Crystal; Space group; Case; Functional; Result
TaVCu6Zn4; I4/mmm, tetragonal; at p = 15 GPa; PBEsol; lowest ω_opt(Γ) (< 0 if imaginary) 99.68 cm⁻¹
Cl; Cmce; at 4 GPa; optB86b-vdW; lowest ω_opt(Γ) (< 0 if imaginary) 68.06 cm⁻¹
Sn3InO; Pm-3m, cubic; -; LDA; lowest ω_opt(Γ) (< 0 if imaginary) -147.1 cm⁻¹
Sn3GeSi; R3m; -; PBEsol; lowest ω_opt(Γ) (< 0 if imaginary) 28.85 cm⁻¹
CaAg2; Imma; -; r2SCAN; lowest ω_opt(Γ) (< 0 if imaginary) 58.49 cm⁻¹
BaCaZnTe3; Cmcm; +4.5% shear strain between [001] and [100]; r2SCAN; "lowest ω_opt(Γ) (< 0 if imaginary) 29.27 cm⁻¹; orientationally averaged electronic relative permittivity ε_r,∞ 6.402; n_avg (long-wavelength limit, mean over directions) 2.530"
RhAsSe; P213, cubic; +1.5% biaxial strain in (111), no Poisson relaxation; PBEsol; "lowest ω_opt(Γ) (< 0 if imaginary) 120.3 cm⁻¹; orientationally averaged electronic relative permittivity ε_r,∞ 21.97; n_avg (long-wavelength limit, mean over directions) 4.688"
BaSrAgBi; F-43m; -; BLYP; lowest ω_opt(Γ) (< 0 if imaginary) 47.61 cm⁻¹
MgBiSbF12; P1, triclinic; +3% biaxial strain in (001), no Poisson relaxation; HSE06+D3(BJ); lowest ω_opt(Γ) (< 0 if imaginary) 62.48 cm⁻¹
YInSc2Ga2N6; Cm, monoclinic; -; r2SCAN; "lowest ω_opt(Γ) (< 0 if imaginary) 81.53 cm⁻¹; orientationally averaged electronic relative permittivity ε_r,∞ 7.474; n_avg (long-wavelength limit, mean over directions) 2.734"
W2TiSiC4; P3m1, trigonal; (0001) in-plane biaxial strain of +2%; HSE06; lowest ω_opt(Γ) (< 0 if imaginary) 49.29 cm⁻¹
NbCoSi; F-43m; -; PET-OMat-S (machine-learned potential); "lowest ω_opt(Γ) (< 0 if imaginary) 276.6 cm⁻¹; orientation-averaged phonon thermal conductivity at room temperature 29.78 W/mK; average κ_L at room temperature (isotopically pure) 29.96 W/mK"
27R-SiC; R3m, rhombohedral; -; r2SCAN; lowest ω_opt(Γ) (< 0 if imaginary) 103.3 cm⁻¹
AgLiHgSiS4; I-4, tetragonal; -; Hartree-Fock+SOC; lowest ω_opt(Γ) (< 0 if imaginary) 45.73 cm⁻¹
Sc2AgGa3; P3m1, trigonal; constrained to the Sc2CuGa3 lattice; PBEsol; lowest ω_opt(Γ) (< 0 if imaginary) 116.3 cm⁻¹
Si2GeGa; Cm, monoclinic; -; PBEsol; "lowest ω_opt(Γ) (< 0 if imaginary) 77.71 cm⁻¹; λ 0.614; average distance an electron travels between collisions at room temperature 7.126 nm"
V3Mn; Cmmm, orthorhombic; -; HSE03; lowest ω_opt(Γ) (< 0 if imaginary) 153.4 cm⁻¹
AgCaScF6; P3, trigonal; -; vdW-DF2; lowest ω_opt(Γ) (< 0 if imaginary) 12.62 cm⁻¹
TaPt2; Immm; -; PBEsol; "lowest ω_opt(Γ) (< 0 if imaginary) 109.4 cm⁻¹; λ 0.398; average distance an electron travels between collisions at room temperature 9.346 nm"
MnAu2; I4/mmm; -; HSE06; lowest ω_opt(Γ) (< 0 if imaginary) 97.76 cm⁻¹
MgLa2TlN; P4/mmm; -; r2SCAN; lowest ω_opt(Γ) (< 0 if imaginary) 47.47 cm⁻¹
Ga4Te3Se; P3m1, trigonal; at p = 6 GPa; optPBE-vdW; lowest ω_opt(Γ) (< 0 if imaginary) 30.99 cm⁻¹
CuAgB2S4; I-4, tetragonal; -; PET-OMat-S+D3(BJ) (machine-learned potential); lowest ω_opt(Γ) (< 0 if imaginary) 62.00 cm⁻¹
Ga2Al5P4Sb3; R3m, rhombohedral; (11-20) in-plane biaxial strain of +3%; r2SCAN; lowest ω_opt(Γ) (< 0 if imaginary) 36.70 cm⁻¹